Calculations on the reaction [C6H5N]H* + Mo(NMe2)4 → [C6H5N]Mo(NMe2)3* + HNMe2 (Mo(NMe2)4 = tetrakis(dimethylamido)molybdenum) at a full inhibitor layer of aniline (bound by aniline + OH* → C6H6N* + H2O; 4.5 per nm²), less one molecule per cell, on a-Al$_{2}$O$_{3}$ with a surface OH coverage of 7.2 per nm² (1.11 nm² cell) with r²SCAN+rVV10 (remark: not checked against measurements; one patch of a glass that a learned potential made; the slab has a lower form) yield a reaction energy (from the separated reactants to the adsorbed products) of 1.27 eV. Calculations on the surface step ScI$_{3}$* + H* → ScI$_{2}$* + HI* on the Al/Sc-terminated (111) face of Al$_{3}$Sc with rev-vdW-DF2 (remark: this method puts whole depositions too far uphill) yield a reaction energy (each species adsorbed separately) of 2.47 eV. Calculations on the CH$_{3}$OH + O → CH$_{3}$O + OH reaction with all species adsorbed on Mo(321) with RPBE//rev-vdW-DF2 (remark: not checked against measurements) yield a reaction energy (each species adsorbed separately) of -1.03 eV. With ωB97M-V//r²SCAN+rVV10 with a CCSD(T) cluster correction, we obtain for the reaction BCl3 → BCl2* + Cl* (opening one of the surface's Si-O bonds) on amorphous SiO$_{2}$ dried to 1.4 free OH per nm², with strained Si atoms exposed (1.45 nm² cell) (remark: not checked against measurements; one patch of a glass that a learned potential made; the slab has a lower form) a reaction energy (from the separated reactants to the adsorbed products) of -1.80 eV. Calculations on the reaction Si-H* + Si3H8 → Si-SiH3* + SiH3(SiH3) on Si(100)-2×1:H, with a single H on every dimer atom (1.18 nm² cell) with optB88-vdW//r²SCAN+rVV10 (remark: not checked against measurements) yield a reaction energy (from the separated reactants to the adsorbed products) of -0.57 eV, a reaction energy (from the separated reactants to the separated products) of -0.29 eV and a desorption energy of the gaseous product of 0.28 eV. Calculations on the reaction O-H* + MoF6 → O-MoF5* + HF on β-Si3N4(0001) with 6.0 OH and 6.0 NH per nm² (1.50 nm² cell) with r²SCAN+rVV10 (remark: not checked against measurements; the slab has a lower form) yield a reaction energy (from the separated reactants to the adsorbed products) of -0.45 eV, a reaction energy (from the separated reactants to the separated products) of -0.18 eV and a desorption energy of the gaseous product of 0.26 eV. With optB88-vdW//rev-vdW-DF2, we obtain for the reaction CH3C* → CH2C* + H* on N/Ti-terminated TiN(100) (remark: not checked against measurements) a reaction energy (each species adsorbed separately) of 0.48 eV. With r²SCAN+rVV10//rev-vdW-DF2, we obtain for CHCHCCH(ads) → CHCHC(ads) + CH(ads) on Rh(211) (remark: not checked against measurements; the slab's lower magnetic state isn't used) a reaction energy (each species adsorbed separately) of -0.68 eV.